At the PBEsol + Landauer transport level, Mn at the Σ3(111)[1$\bar{1}$0] coherent twin boundary in fcc Cu (Cu-site substitution, solute areal density 1.51 nm⁻²) (remark: the same calculation in r2SCAN missed its lab check on pure metals' clean boundaries; the solute hardly binds there; the solute's site lies off the boundary plane; what a magnetic solute adds depends strongly on the functional; may not be converged) shows a specific resistance added to the clean boundary's of 0.0775 fΩ m², a specific resistance of 0.104 fΩ m², a mean electron reflection probability of 10.4 % and a Landauer conductance per area of 0.9987 ×10¹⁵ S/m².
According to LAK + Landauer transport, Ni at the [1$\bar{1}$0]-tilt Σ3 (111) symmetric grain boundary in bcc Mo (Mo-site substitution, solute areal density 5.82 nm⁻²) (remark: the same calculation in r2SCAN missed its lab check on pure metals' clean boundaries) has a specific resistance added to the clean boundary's of -0.139 fΩ m², a specific resistance of 0.665 fΩ m², a mean electron reflection probability of 43.6 % and a Landauer conductance per area of 0.6560 ×10¹⁵ S/m².
According to LAK + Landauer transport, Si substituting for Al at the Σ7 (321)[-111] symmetric tilt grain boundary in CsCl-type NiAl (3.26 solute atoms per nm²) (remark: the same calculation in r2SCAN missed its lab check on pure metals' clean boundaries; may not be converged) has a specific resistance added to the clean boundary's of 0.072 fΩ m², a specific resistance of 0.862 fΩ m², a mean electron reflection probability of 47.4 % and a Landauer conductance per area of 0.5493 ×10¹⁵ S/m².
According to LAK + Landauer transport, C at the asymmetric 52.2° grain boundary (3 -4 0)/(2 -11 10) (Σ75) in CsCl-type RuAl (lowest arrangement found, 4.5 solute atoms per nm²) (remark: the same calculation in r2SCAN missed its lab check on pure metals' clean boundaries; the solute changed the boundary's structure; a lower structure may exist) has a specific resistance added to the clean boundary's of 0.61 fΩ m², a specific resistance of 2.03 fΩ m², a mean electron reflection probability (incident from the (3 -4 0) grain) of 73.2 %, a mean electron reflection probability (incident from the (2 -11 10) grain) of 73.4 % and a Landauer conductance per area of 0.3619 ×10¹⁵ S/m².